Calculated properties

We ran PBEsol on the (110) face of Ru$_{2}$ScZr (Fm$\bar{3}$m, No. 225) (4.5 Å thick) and found that its DOS near E$_{F}$ (about ±0.2 eV) is 1.143 states/eV per atom.